- Ag2In5 [I4/mmm]: DFT-HSE06 electronic density of states near the Fermi level (within about 0.4 eV) 0.353 states/eV per atom
- SrMg2P2 (11-20) surface [P-3m1], t_film = 8.6 Å: DFT-HSE06 γ_surf 0.92 J m-2
- Ba3Ta2O8 [R-3m], W substituting for Ta, 1 in 4: DFT (LDA) net spin magnetization integrated over the cell 0.907 μB, maximum local spin moment 0.520 μB
- Al5GaPAs2Sb3 [Cm]: DFT-r2SCAN formation enthalpy -0.40 eV/atom
- Zn2WO4 (001) surface [C2/c], t_film = 10.8 Å: DFT-r2SCAN (remark: doubtful: the cells may differ in a second way, such as a distortion that only some of them made, so their differences needn't come from the stated change) electron affinity 3.31 eV
- SrCaZnAs2 [Cmc21], (010) surface, 8.2 Å film: PET-MAD-S 1.6 (machine-learned potential) γ_surf 0.85 J m-2
- Ba2CdSe3 [Pnma], Cd-site Bi, 1 in every 8 substituted: MS0 (remark: doubtful: it includes the strain energy of another functional's geometry) energy of substitution 2.34 eV
- ScCuSnSe2Te (110) surface [Cmcm], t_film = 11.3 Å: DFT-r2SCAN electron affinity 4.33 eV